Calculated properties

r²SCAN predicts that Bi₂Sr₂O₂Se₃ (space group #12) (under biaxial strain of +3% in the (001) plane) (remark: doubtful) has a hole effective mass m_h* harmonically averaged over directions of 0.377 m_e. r²SCAN predicts that InHOSe (space group #11) (remark: doubtful) has a hole effective mass m_h* harmonically averaged over directions of 0.468 m_e. r2SCAN+D3(BJ) gives C12H18As2O5 (space group P1) (at 1.5 GPa) a hole effective mass m_h* harmonically averaged over directions of 0.539 m_e. GGA-PBEsol gives Hg₃Zn₃S₅Se (space group #1) a hole effective mass m_h* harmonically averaged over directions of 0.184 m_e. rVV10 predicts that C₂N₂Te₃ (space group #62) (+3.6% biaxial strain in (100), no Poisson relaxation) (remark: doubtful) has a hole effective mass m_h* harmonically averaged over directions of 1.642 m_e. TASK gives C₂₀H₁₀N₂ (space group #2) (under 4.5 GPa pressure) a hole effective mass m_h* harmonically averaged over directions of 1.990 m_e. TASK predicts that Bi₂AcLi₂Ag (space group #164) has a hole effective mass m_h* harmonically averaged over directions of 0.269 m_e. rSCAN gives AlNaSiS₄ (space group #82) (remark: doubtful) a hole effective mass m_h* harmonically averaged over directions of 1.721 m_e. r²SCAN predicts that ZrHf₃O₈ (space group #121) (under biaxial strain of -1% in the (001) plane) (remark: doubtful) has a hole effective mass m_h* harmonically averaged over directions of 1.329 m_e. HSE gives corundum-type In₂O₃ (under +0.75% shear between [0001] and [11̄00]) (remark: doubtful) a hole effective mass m_h* harmonically averaged over directions of 1.514 m_e. r2SCAN+D3(BJ) predicts that MgGeO₃ (space group #11) (-1.5% uniaxial strain parallel to [010]) has a hole effective mass m_h* harmonically averaged over directions of 3.571 m_e, a ΔE vs. the undeformed cell of 2.721 meV atom⁻¹ and a σ (uniaxial, tension positive) of -4.793 GPa. WC predicts that chalcopyrite MgGeAs₂ (under 1 GPa pressure) has a hole effective mass m_h* harmonically averaged over directions of 0.121 m_e.